compound & symmetry & system & method & result & measured \\
\hline
BeTe & F-43m & +2.4% uniaxial strain along [110], other dimensions held & M08-SO & calculated smallest direct gap 6.113 eV & unstrained BeTe (F-43m): smallest direct gap = 4.2 eV \\
SnSi2O6 & C222 & ordered C222 structure with 67% unlike-atom pairs & DFT-PBEsol & calculated band gap 3.28 eV & - \\
PdTe5 & C2/m & - & v2-sregTM & density of states within about 0.2 eV of the Fermi level 0.155 states/eV per atom & - \\
zirconium monosulfide (ZrS) & P4/nmm & - & HSE12s & density of states within about 0.2 eV of the Fermi level 0.515 states/eV per atom; mean Fermi velocity 5.839 10⁵ m/s & - \\